Calculated properties

| formula | system | functional | remark | result |
|---|---|---|---|---|
| Pbcn HfO2 (111) slab in vacuum (5 cation layers) | orientation given for a 4.9 × 5.7 × 5.2 Å bulk cell, each surface carrying 2 adsorbed H2O per 48 Å² | PBEsol on r2SCAN+rVV10 geometries | the same calculation in r2SCAN+rVV10 missed its lab check | surface energy σ (mean of both faces, relative to the crystal and free H2O at 0 K) 0.2 J/m^2; [E(slab + n H2O) − E(bare slab) − n E(H2O)]/n -1.830 eV |
| substrate-free Hf0.5Zr0.5O2 film with a thickness of 12 cation layers, cut parallel to the (011) plane of the polar Pca21 crystal | polarization along c, alternating Hf and Zr planes, 1×2 supercell, 1 O²⁻ moved from the negative to the positive surface per 75 Å² cell | PBEsol on r2SCAN+rVV10 geometries | not checked against measurements | surface energy σ (mean of both faces) 1.5 J/m^2; ΔE vs. bulk monoclinic (P21/c) 354.3 meV per cation; bulk energy of the parent phase with respect to monoclinic P21/c bulk 55.2 meV per cation; vacuum-level shift on going from the negatively to the positively polarised face -0.02 eV |
| substrate-free ZrO2 film with a thickness of 2 cation layers, cut parallel to the (111) plane of the polar Pca21 crystal | polar axis along c, 4 H2O adsorbed on each surface and 1 H⁺ transferred from the positive to the negative surface per 46 Å² cell | one-shot HSE06 on r2SCAN+rVV10 orbitals and geometries | not checked against measurements | surface energy σ (mean of both faces, relative to the crystal and free H2O at 0 K) -0.2 J/m^2; E − E_ref (ref.: bulk monoclinic P21/c with isolated H2O at 0 K) -73.1 meV per cation; bulk energy of the parent phase with respect to monoclinic P21/c bulk 62.4 meV per cation; reaction energy per cell of the bare film taking up H2O (negative when exothermic) -7.549 eV |
| self-supporting (101)-cut sheet of tetragonal anatase (I41/amd) TiO2 made up of 2 layers of cations | nothing adsorbed on either face | one-shot HSE06 on r2SCAN+rVV10 orbitals and geometries | not checked against measurements | surface energy σ (mean of both faces) 0.5 J/m^2 |